First-principles data

At the AM05 level, magnesium orthogermanate [Fd-3m] (+0.75% (001) biaxial strain) shows a theoretical electronic band gap of 3.10 eV. Measurements on Mg2GeO4 (spinel, Fd-3m) find an optical gap of 5.1 eV (film, spectroscopic ellipsometry). According to r2SCAN meta-GGA, tr3-calcium disilicide has a density of states within about 0.2 eV of the Fermi energy of 0.189 states/eV per atom, an average electron speed at the Fermi level of 4.025 10⁵ m/s, a free-carrier plasma energy averaged over all directions of 2.074 eV, a ħω_p,ab of 1.809 eV, a bare c-axis plasma frequency ωp,c of 2.521 eV and a ⟨ρλ⟩ (orientational average) of 50.16 10⁻¹⁶ Ω m².